formula & symmetry & functional & principal EFG component V_zz at the Cs site [×10²¹ V/m²] & asymmetry parameter of the electric field gradient at Cs & magnitude of the Cs quadrupole coupling constant [MHz] & highest zero-field quadrupole resonance frequency of the Cs nuclei [MHz] & principal EFG component V_zz at the Rb site [×10²¹ V/m²] & asymmetry parameter of the electric field gradient at Rb \\
\hline
CsRbGeBr₄ & I4mm, no. 107 & r2SCAN+rVV10 & -0.70 & 0.00 & 0.058 & 0.012 & -1.43 & 0.00 \\